Calculated properties

VASP (PBEsol) gives germanium containing 10^20.06 gallium atoms per cm³ and grown at 900 °C (remark: in holes, at the solubility limit) a base-10 logarithm of the doping limit per cm³ of 20.96.